DFT results

Formula  Symmetry  System  Functional  Remark  Result
Cr2Fe5  I4/mmm  -  DFT (PBEsol)  without LO-TO splitting  maximum zone-center phonon frequency (no LO-TO splitting) 310 1/cm
SrZnSi  P6₃/mmc  germanium-on-silicon substitution, 1 in 8  DFT (r2SCAN)  -  a-axis lattice constant 4.282 Å; c lattice constant 9.032 Å; average bond length at the dopant site (3 nearest neighbors) 2.506 Å; per-atom volume change ΔV/V0 0.307 %
potassium cyanide  Pmmn  (001) surface, 10.5 Å film  hybrid DFT (HSE06)  -  calculated direct band gap 6.628 eV
CsRbLiDyBr6  Pmmm  -  PET-OMat-S (machine-learned potential)  -  formation enthalpy -1.91 eV/atom